DFT results

Within PBEsol, TaFe2Rh in I4/mmm (remark: without LO-TO splitting) is found to have a highest zone-center phonon of 277 cm-1.

Cs4Cd2SnSi in Amm2 was studied in HSE06 (remark: without LO-TO splitting), where its highest zone-center phonon equals 280 cm-1.

Within LDA, RbLiBr2 in P4/nmm (remark: doubtful: the cell is unstable against strain in DFT) is found to have an elastic constant C11 of 23.34 GPa, an elastic constant C12 of 40.04 GPa, an elastic constant C13 of 6.66 GPa, an elastic constant C33 of 44.33 GPa and an elastic constant C44 of 3.59 GPa.

Cu2HgSnSe2Te2 in Fmm2 was studied in PBEsol, where its bulk modulus equals 56 GPa.